We ran DFT-PBEsol on a (112̄0)-oriented VHf₂TaC₄ surface (#166) (4.7 Å thick) and found that its work function Φ is 3.96 eV.
We ran DFT-PBEsol on a (010)-oriented Sc₆Zn₅Si surface (#65) (21.0 Å thick) and found that its work function Φ is 3.93 eV.
When a (101̄0)-oriented ScV₂B₆ surface (#191) (4.5 Å thick) is calculated with DFT-PBEsol, the work function Φ is 5.32 eV.
When a (110) surface slab of NbCu₂ (~10 Å slab cut parallel to the {100} planes of the cubic parent structure) is calculated with DFT-PBEsol, the work function Φ is 4.34 eV.
We ran DFT-PBEsol on a (111)-oriented Ca₂Rh₆B surface (#225) (4.7 Å thick) and found that its work function Φ is 3.74 eV.
We ran DFT-PBEsol on the (100) surface of SrNiAgGe (P4/nmm) (7.9 Å film) and found that its work function Φ is 2.97 eV.
We ran vdW-DF-cx on a (100)-oriented LaPdGeN surface (#129) (7.9 Å thick) and found that its work function Φ is 2.66 eV.
When a (100)-oriented NiAg₂Zn₅ surface (#139) (6.0 Å thick) is calculated with GAM, the work function Φ is 4.34 eV.
We ran hybrid DFT (HSE06) on a (010)-oriented Cu₆Zn₅Al surface (#65) (18.9 Å thick) and found that its work function Φ is 4.76 eV.
We ran vdW-DF3-opt2 on a (100)-oriented MgY₂Ga₂ surface (#127) (11.0 Å thick) and found that its work function Φ is 3.43 eV.
When a (101̄0)-oriented C14 TiZn₂ surface (#194) (13.0 Å thick) is calculated with hybrid DFT (HSE06) (remark: doubtful), the work function Φ is 4.08 eV.
When the (001) surface of Co4CuSe8 (F-43m) (4.9 Å film) is calculated with DFT (r2SCAN), the work function Φ is 5.10 eV.
We ran hybrid DFT (HSE06) on a (110)-oriented HfNbTi₃C₅ surface (#107) (6.6 Å thick) and found that its work function Φ is 3.88 eV.
When a (110)-oriented Ta₅Pt surface (#12) (9.5 Å thick) is calculated with BEEF-vdW, the work function Φ is 3.90 eV.
When a (001)-oriented YIrSn surface (#62) (4.0 Å thick) is calculated with hybrid DFT (HSE06), the work function Φ is 3.12 eV.
When a (0001)-oriented Ca₂Mg₄Zn surface (#166) (14.8 Å thick) is calculated with hybrid DFT (HSE06), the work function Φ is 3.80 eV.